First-principles data

1. α-aluminum(III) oxide, Ca–Hf complex (Ca(Al)–Hf(Al)), charge 0, atom: Ca with 6 O at 2.06 to 2.36 Å, part of the defect: r²SCAN ΔSCF (remark: such values missed their lab check, which had only other elements) Ca 2p BE shift referenced to the calcium-on-aluminum defect with charge -1 0.61 eV, Ca 2p BE shift due to initial-state effects, relative to the Ca-on-Al defect at q = -1 0.67 eV, final-state relaxation contribution to the Ca 2p BE shift (reference: Ca on the Al sublattice at charge -1) -0.06 eV
2. hydrogen-terminated GaN(000-1) surface, reaction GaCl(g) + H* → GaHCl* (insertion in a surface bond) at a surface N atom, 75% H coverage of the top-layer atoms, lateral cell area 1.05 nm²: r²SCAN+rVV10 (remark: not checked against measurements) transition-state energy relative to the adsorbed state 1.77 eV, E_TS relative to separated reactants 0.21 eV, activation energy of the reverse reaction 1.25 eV
3. Al-site-doped AlAs (F-43m) with 3.4×10²⁰ Be atoms per cm³ (1.56% of that sublattice), without spin-orbit coupling, periodic arrangement of neutral dopant atoms, undoped bulk r2SCAN cell dimensions: LAK on r²SCAN geometries (remark: the same calculation in HSE06 missed its lab check) hole optical mass from rigid-band filling of the pure host to the same carrier concentration 0.553 m_e, unscreened plasmon energy of the undoped host at matched hole density in the rigid-band approximation (RBA) 0.923 eV
4. rutile germanium(IV) oxide, Cr on the Ge site (Cr(Ge)), net magnetization 1 μB (q = +1), 2 μB (q = 0): HISS (remark: a lower electronic state was found; such barriers missed their lab check, and real ones can be far lower) ΔE_b for hole capture, q = 0 (classical, from potential energy curves along the configuration coordinate) 0.13 eV, Marcus barrier for valence-band hole capture by the 0 charge state 0.13 eV
5. diamond cubic elemental silicon (space group Fd-3m, No. 227), Pt–S complex (Pt(Si)–S(Si)), charge -1, spin 1/2, about Cs symmetry, nucleus: Si with 1 S at 2.20 Å and 3 Si at 2.32 to 2.39 Å, 3.73 Å from the atom with the most spin, mean of 2 alike: hybrid DFT (HSE06) (remark: this charge is never the stable one; the isotropic part lacks core polarization) weakest principal silicon-29 hyperfine coupling -11.0 MHz, ²⁹Si principal hyperfine coupling constant (intermediate in magnitude) -11.3 MHz, silicon-29 hyperfine interaction along the principal axis of strongest coupling -14.8 MHz
6. Hf-O bond cleavage in the Hf(OH)3-OZr(OH)3 cluster model of doped or mixed HfO2 by H3PO4 in aqueous solution, 3 additional explicit water molecules, 1 M etchant, pathway in which the metal first binds the incoming group: ωB97M-V/C-PCM//B3LYP-D4 (remark: this method missed its lab check; the metal has fewer neighbors than in many solids, so may react far more easily than its film; the metal may hold too few waters; ωB97M-V's barriers on metals are below measured ones; forms with a further bridge, which can be much lower, were left out) activation free energy at 25 °C (largest rise from the reactants or any earlier minimum, on or off the pathway) 75.7 kJ/mol, log10 of the pseudo-first-order Eyring rate constant per bond in s⁻¹ at 25 °C and 1 mol/L etchant -0.5
7. bare Ru(10-10), ordered monolayer of the amine C4H11N (R-NH2 → RNH2*, R = butyl), 4.36 molecules per nm², 1 per cell: rev-vdW-DF2 (remark: this kind of calculation missed its lab check) d_SAM (top uncoated-surface atom to top adsorbate atom, excl. H) 5.5 Å
8. As-site-doped InAs (F-43m) with 5.6×10²⁰ Cl atoms per cm³ (3.12% of that sublattice), periodic array of neutral dopants, at the undoped r2SCAN+rVV10 lattice, site symmetry mm2, no spin-orbit coupling: LAK on r²SCAN geometries (remark: not checked against measurements; the host is distorted throughout the cell) dopant-induced shift of the lowest CBM sublevel -1.052 eV, fraction of conduction-band-edge spectral weight in the lowest of the split levels 15 %, change in energy on doping of the second-lowest level arising from the conduction band edge splitting 0.218 eV, spectral weight of the second-lowest level of the split conduction band edge 71 %
9. α-quartz silicon(IV) oxide, B–Hf complex (B(Si)–Hf(Si)), most stable geometry for each charge state: DD-r²SCAN (remark: the supercell may bias an open shell's anisotropy; not checked against measurements) lowest principal value of the force dipole tensor at defect charge q = 0 (positive when it dilates the crystal) -8.3 eV, median of the three elastic dipole tensor eigenvalues for the defect with charge 0 (positive when the crystal tends to expand) 2.1 eV, elastic dipole tensor, max. principal value (q = 0, > 0 for expansion) 8.3 eV
10. monoclinic hafnium(IV) oxide (space group P2_1/c, No. 14), Ti–Li complex (Ti(Hf)–Li(i)), charge 0, spin 1/2, about C1 symmetry, nucleus: Ti with 7 O at 2.02 to 2.41 Å and 1 Li at 2.31 Å, part of the defect and with the most spin: PBEsol on HSE06 geometries (remark: transition-metal guests' couplings missed their lab check; much of the isotropic part may be the PAW potential's error; the orbital term is left out, and may be large) ⁴⁷Ti isotropic hyperfine coupling constant 32.2 MHz
11. Pt2Al3 (space group P-3m1), free-standing 0.62 nm diameter [0001] nanowire, 10 atoms per repeat, as Al6Pt4: DFT (r2SCAN) N(E_F) (with broadening, E_F within the gap) 0.0271 states/(eV atom)
12. HfZrO4 (hafnium zirconate) (space group Pc, No. 7), C–Sc complex (C(O)–Sc(Hf)), polar orthorhombic phase, Hf and Zr in alternate (001) planes, charge 0, spin 1/2, on the O site with 2 Hf and 1 Zr at a mean 2.11 Å, about C1 symmetry, nucleus: O with 2 Zr at 2.12 to 2.25 Å, 1 Sc at 2.14 Å and 1 Hf at 2.21 Å, 2.75 Å from the atom with the most spin: hybrid DFT (HSE06) (remark: this charge is never the stable one) ¹⁷O principal hyperfine coupling constant (smallest in magnitude) -9.65 MHz, ¹⁷O A-tensor eigenvalue of intermediate magnitude -9.86 MHz, ¹⁷O principal hyperfine coupling constant (largest in magnitude) -24.2 MHz, core-polarization contribution to the ¹⁷O isotropic hyperfine coupling constant 3.57 MHz